HSE06 ΔSCF on r²SCAN+rVV10 geometries predicts that a surface Al atom (bonded to 3 O, and to O of the adsorbate; 0.3 Å above the adsorbate-free surface's top heavy atom) beside intact adsorbed COS on pristine α-Al2O3(0001) (coverage 0.73 × 10¹⁴ cm⁻²) (remark: its lab check passed, but had no case like this; its calibration, in a metal, may not carry over) has a core-level Al 2p3/2 binding energy (from the vacuum level of the adsorbate-free surface, calibrated to one measured line) of 78.85 eV.

PBEsol ΔSCF on r²SCAN+rVV10 geometries predicts that a surface Al atom (bonded to 6 Ru and 2 Al, and to Ru of the adsorbate; 0.1 Å below the adsorbate-free surface's top heavy atom; one of 2 alike) beside intact adsorbed RuCp2 on pristine RuAl(110) (coverage 1.00 × 10¹⁴ cm⁻²) (remark: its lab check passed, but had no case like this; partly dissociated, with a bond stretched by over 18%; its calibration, in a metal, may not carry over; at best metastable, as a reacted form is lower) has a core-level Al 2p3/2 binding energy (from the Fermi level, calibrated to one measured line) of 71.79 eV.

r²SCAN ΔSCF on r²SCAN+rVV10 geometries predicts that an Al atom (in C6H19AlN3; bonded to 3 N, and to O of the surface) of reacted Al(NMe2)3 (turned into C6H19AlN3 (with H from the slab, on O)) on Si(100)-2×1 surface saturated with H–Si–Si–OH dimers, all oriented the same way within a row (coverage 0.85 × 10¹⁴ cm⁻²) (remark: its lab check passed, but had no case like this; the surface is metastable, as it has a lower form; its calibration, in a metal, may not carry over; other products may be lower) has a core-level Al 2p3/2 binding energy (from the vacuum level of the adsorbate-free surface, calibrated to one measured line) of 77.99 eV.

PBEsol ΔSCF on r²SCAN+rVV10 geometries predicts that an Al atom (in C2H6AlO; bonded to O and C, and to 2 O of the surface) of the adsorbed product of the step O-AlEt2* + H2O → O-AlEt(OH)* + C2H6 (earlier: AlEt3 monomer binds at O-H and loses Et as C2H6) on am-Ta2O5 with a surface OH concentration of 4.7 per nm² (coverage 0.79 × 10¹⁴ cm⁻²) (remark: its lab check passed, but had no case like this; one small patch, and a learned potential made the glass; the surface is metastable, as it has a lower form; its calibration, in a metal, may not carry over; the product may have lower forms) has a core-level Al 2p3/2 binding energy (from the vacuum level of the adsorbate-free surface, calibrated to one measured line) of 77.27 eV.